At the PBEsol level, Co₂Sn₃Pb (Fmm2) shows a bulk modulus B of 109 GPa.
At the AM05 level, Ca₆W₂N₆O (R3̄) (9 GPa) shows an average electron effective mass of 1.21 m0.
At the HSE06 level, ScPtNiGa (P6₃mc) shows a calculated band gap of 0.00 eV.
According to SevenNet-l3i5 (machine-learned potential), Co₂Pd₂Ni₃ (Cm) has a ΔHf of 0.05 eV atom⁻¹.
At the GFN1-xTB (tight binding) level, Nb10V (C2/m) shows an average volume per atom of 18.1 Å³ per atom.
At the LAK level, PdSnS (Pca2₁) shows a calculated band gap of 0.41 eV.
At the PBEsol level, TiAg₆Al₆ (Immm) shows an average volume per atom of 16.9 Å³ per atom.
According to PET-OMat-S (machine-learned potential), Zr₂TiBi (Cmcm) (-1.5% [001] uniaxial strain) (remark: doubtful: it relaxed to a cell whose proportions differ from the given one's by over 8%) has a strain energy per atom of 0.567 meV atom⁻¹ and a tension-positive uniaxial stress of -0.518 GPa.
At the PBEsol level, LiMgSc₈Cd₂Zn₄ (P2/m) shows a D(E) averaged from about 0.4 eV below to about 0.4 eV above EF of 0.976 states/eV per atom.
At the PBEsol level, FeCoPt (P6₃/mmc) (3 GPa) shows a D(E) averaged from about 0.2 eV below to about 0.2 eV above EF of 0.524 states/eV per atom, a spin polarization around the Fermi energy of -49.02 %, a largest local magnetic moment (spin contribution) of 2.761 μB and an orbital moment m_orb of the most strongly magnetic element of 0.057 μB.
At the HSE06 level, SrAgBi (P-6m2) shows a C33 of 62.31 GPa, a C44 of 11.49 GPa, a polycrystalline Poisson's ratio ν (Hill average) of 0.281, an isotropic aggregate VP of 3.032 km s⁻¹, a transverse acoustic velocity vT in polycrystalline form of 1.673 km s⁻¹ and a θD from the mean sound velocity of 175.9 K.
According to r2SCAN+D4, Cs₂H₂SSe (P1̄) (remark: doubtful) has a hole eff. mass (directional harmonic avg.) of 1.157 m0.
According to SevenNet-l3i5 (machine-learned potential), LaBiCu₂O₄ (P3̄m1) has a Voigt–Reuss–Hill shear modulus of 22.51 GPa, a VRH-averaged elastic modulus E of 63.08 GPa, a C11 of 138.9 GPa, a C12 of 70.73 GPa, a C13 of 87.62 GPa and a C33 of 223.7 GPa.
According to r2SCAN, HfVO₄ (I4₁md) (+1.5% [100] uniaxial strain) has a D(E) averaged from about 0.4 eV below to about 0.4 eV above EF of 0.247 states/eV per atom, a spin polarization around the Fermi energy of 99.95 %, a largest local magnetic moment (spin contribution) of 1.051 μB, a strain energy per atom of 3.002 meV atom⁻¹ and a tension-positive uniaxial stress of 6.053 GPa.
According to PBEsol, CoNiPd2 (P-6m2) (remark: doubtful: two programs disagree under PBEsol) has a ΔHf of 0.10 eV atom⁻¹.
According to LDA, PbRuO3 (P21/m) (at 8 GPa) has a hole eff. mass (directional harmonic avg.) of 0.509 m0.
According to MACE-MPA-0 (machine-learned potential), Zr₂VNi₄Si₄ (Imm2) (remark: without LO-TO splitting) has a highest-frequency Γ mode without LO–TO splitting of 394 cm^-1.
According to LDA, AlInSi₂S₆ (P312) has a hole eff. mass (directional harmonic avg.) of 1.689 m0.
At the MACE-MPA-0+D3(BJ) (machine-learned potential) level, TiGeO₄ (I4̄) shows an average volume per atom of 19.6 Å³ per atom.
At the r2SCAN+D3(BJ) level, Sn3Pt2Se10 (P-3m1) (-1% biaxial strain in the (0001) plane) shows a D(E) averaged from about 0.4 eV below to about 0.4 eV above EF of 0.086 states/eV per atom, a strain energy per atom of 2.291 meV atom⁻¹ and a mean in-plane stress (negative in compression) of -1.551 GPa.
According to rev-vdW-DF2, Zr₄SnS₇Se₃ (P3m1) has a hole eff. mass (directional harmonic avg.) of 0.313 m0.
According to PBEsol, CaRu₂S₅O (Cm) (+1% [100] uniaxial strain) has a D(E) averaged from about 0.2 eV below to about 0.2 eV above EF of 0.364 states/eV per atom, a strain energy per atom of 0.426 meV atom⁻¹ and a tension-positive uniaxial stress of 0.927 GPa.
According to PET-OMat-S+D3(BJ) (machine-learned potential), LiNbIrAl (F-43m) has an isotropic aggregate VP of 5.857 km s⁻¹, a transverse acoustic velocity vT in polycrystalline form of 3.318 km s⁻¹ and a θD from the mean sound velocity of 453.5 K.
According to PET-OMat-S (machine-learned potential), LaRuC₂ (P4₁) has a ΔHf of -0.21 eV atom⁻¹.